{"formula": "gas-phase dissociative ionization e⁻ + AlMe(OSiH3) → Al(OSiH3)⁺ + CH3 + 2 e⁻", "xc": "CCSD(T)//ωB97X-D3(BJ)", "remark": "not checked against measurements", "thermochemical threshold at 0 K [eV]": 10.25}
{"formula": "Pd(CO)₃⁻ formation from gaseous Pd(CO)₄ by electron-induced dipolar dissociation with loss of CO⁺", "xc": "B2GP-PLYP-D3(BJ)//ωB97X-D3(BJ)", "remark": "not checked against measurements", "thermochemical threshold at 0 K [eV]": 13.70}
{"formula": "gas-phase electron-impact dissociative ionization WCl₄Br + e⁻ → Br⁺ + WCl₄ + 2e⁻", "xc": "ωB97M-V//ωB97X-D3(BJ)", "remark": "not checked against measurements", "thermochemical threshold at 0 K [eV]": 13.64}
{"formula": "ion-pair production in the gas phase (e + NiHBr → NiBr⁺ + H⁻ + e)", "xc": "CCSD(T)//ωB97X-D3(BJ)", "remark": "not checked against measurements; a ground state's spin is unsure", "thermochemical threshold at 0 K [eV]": 10.65}
{"formula": "gas-phase dissociative ionization e⁻ + MoCpCl(CO)2 → MoCp(CO)2 + Cl⁺ + 2 e⁻", "xc": "B2GP-PLYP-D3(BJ)//ωB97X-D3(BJ)", "remark": "not checked against measurements; a ground state's spin is unsure", "thermochemical threshold at 0 K [eV]": 16.88}
{"formula": "dissociative attachment process e + Mo(O)HCl → Cl + Mo(O)H⁻ in the gas phase", "xc": "B2GP-PLYP-D3(BJ)//ωB97X-D3(BJ)", "remark": "not checked against measurements; a ground state's spin is unsure", "thermochemical threshold at 0 K [eV]": 3.66}
{"formula": "gas-phase dissociative ionization e⁻ + YCl3(NHMe2) → YCl2(NHMe2)⁺ + Cl + 2 e⁻", "xc": "ωB97M-V//ωB97X-D3(BJ)", "remark": "not checked against measurements", "thermochemical threshold at 0 K [eV]": 11.15}
{"formula": "gas-phase dissociative electron attachment e⁻ + TaMeCl4 → TaCl4⁻ + CH3", "xc": "ωB97M-V//ωB97X-D3(BJ)", "remark": "not checked against measurements; a ground state's spin is unsure", "thermochemical threshold at 0 K [eV]": 0.36}
{"formula": "e + LuCl₂ → Cl + LuCl+ + 2e (dissociative ionization, gas phase)", "xc": "ωB97M-V//ωB97X-D3(BJ)", "remark": "not checked against measurements", "thermochemical threshold at 0 K [eV]": 11.57}
{"formula": "gas-phase dissociative ionization e⁻ + MoO2(Me-amd) → MoO(Me-amd) + O⁺ + 2 e⁻", "case": "Me-amd: N,N'-dimethylacetamidinato", "xc": "B2GP-PLYP-D3(BJ)//ωB97X-D3(BJ)", "remark": "not checked against measurements", "thermochemical threshold at 0 K [eV]": 20.75}
{"formula": "the gas-phase dissociative ionization e⁻ + PH(SiH3) → PH⁺ + SiH3 + 2 e⁻", "xc": "r2SCAN-D4//ωB97X-D3(BJ)", "remark": "not checked against measurements", "thermochemical threshold at 0 K [eV]": 13.13}
{"formula": "dissociation of an isolated SiClI molecule into SiCl and I⁻ upon capture of a free electron", "xc": "B2GP-PLYP-D3(BJ)//ωB97X-D3(BJ)", "remark": "not checked against measurements", "thermochemical threshold at 0 K [eV]": 0.01}
{"formula": "gas-phase ion-pair formation e⁻ + Nb(NtBu)H → Nb(NtBu)⁺ + H⁻ + e⁻", "xc": "CCSD(T)//ωB97X-D3(BJ)", "remark": "not checked against measurements; some of this molecule's thresholds have a large triples correction", "thermochemical threshold at 0 K [eV]": 8.60}
{"formula": "gas-phase dissociative ionization e⁻ + MgH(NHMe) → Mg(NHMe) + H⁺ + 2 e⁻", "xc": "B2GP-PLYP-D3(BJ)//ωB97X-D3(BJ)", "remark": "not checked against measurements", "thermochemical threshold at 0 K [eV]": 16.44}
{"formula": "the gas-phase dissociative electron attachment e⁻ + AlMe3(NH3) → AlMe2(NH3)⁻ + CH3", "xc": "B2GP-PLYP-D3(BJ)//ωB97X-D3(BJ)", "remark": "not checked against measurements", "thermochemical threshold at 0 K [eV]": 3.37}
{"formula": "gas-phase dissociative ionization e⁻ + Ta(NtBu)(NEt2) → Ta(NtBu)⁺ + NEt2 + 2 e⁻", "xc": "ωB97M-V//ωB97X-D3(BJ)", "remark": "not checked against measurements; a ground state's spin is unsure; spin-contaminated", "thermochemical threshold at 0 K [eV]": 10.55}
{"formula": "ion-pair production in the gas phase (e + SiFCl₃ → SiCl₃⁺ + F⁻ + e)", "xc": "PBE0-D3(BJ)//ωB97X-D3(BJ)", "remark": "not checked against measurements", "thermochemical threshold at 0 K [eV]": 11.06}
{"formula": "gas-phase dissociative electron attachment e⁻ + iPr-fmd → (CH3)2CHNCH + NiPr⁻", "case": "parent molecule: the neutral radical of the N,N'-diisopropylformamidinato ligand", "xc": "ωB97M-V//ωB97X-D3(BJ)", "remark": "not checked against measurements", "thermochemical threshold at 0 K [eV]": 3.40}
{"formula": "the gas-phase dissociative ionization e⁻ + SnMe3(OMe) → SnMe2(OMe) + CH3⁺ + 2 e⁻", "xc": "B2GP-PLYP-D3(BJ)//ωB97X-D3(BJ)", "remark": "not checked against measurements", "thermochemical threshold at 0 K [eV]": 12.64}
{"formula": "the gas-phase dissociative ionization e⁻ + B(O)H → BO⁺ + H + 2 e⁻", "xc": "r2SCAN-D4//ωB97X-D3(BJ)", "remark": "not checked against measurements", "thermochemical threshold at 0 K [eV]": 17.84}
{"formula": "the gas-phase dissociative electron attachment e⁻ + MoCl2I → MoClI⁻ + Cl", "xc": "CCSD(T)//ωB97X-D3(BJ)", "remark": "not checked against measurements", "thermochemical threshold at 0 K [eV]": 1.20}
{"formula": "the gas-phase dissociative ionization e⁻ + Hf(NMe2)3(OMe) → Hf(NMe2)2(OMe)⁺ + NMe2 + 2 e⁻", "xc": "r2SCAN-D4//ωB97X-D3(BJ)", "remark": "not checked against measurements", "thermochemical threshold at 0 K [eV]": 9.29}
{"formula": "gas-phase dissociative electron attachment e⁻ + InMe(NiPr2) → In(NiPr2)⁻ + CH3", "xc": "PBE0-D3(BJ)//ωB97X-D3(BJ)", "remark": "not checked against measurements", "thermochemical threshold at 0 K [eV]": 0.58}
{"formula": "reaction Mn(O₂CH)(g) + e⁻ → Mn⁺(g) + O₂CH⁻(g) + e⁻", "xc": "CCSD(T)//ωB97X-D3(BJ)", "remark": "not checked against measurements", "thermochemical threshold at 0 K [eV]": 7.78}